Simulation summary

* InGaZnO4 in the amorphous phase, O atom (bonded to 1 In and 2 Ga; 3.13 Å from the defect) at interstitial H (charge +1; as a hydroxyl; nearest metals Ga at 2.4 Å, Zn at 2.5 Å, In at 2.7 Å, Ga at 2.8 Å and In at 3.1 Å): LAK on r2SCAN geometries (remark: such values missed their lab check; a learned potential made the glass) quadrupole coupling C_Q of ¹⁷O 3.72 MHz